First-principles data

r2SCAN meta-GGA run on Fe9Co7 (Pm-3m) finished: shear modulus = 120 GPa, Young's modulus = 300 GPa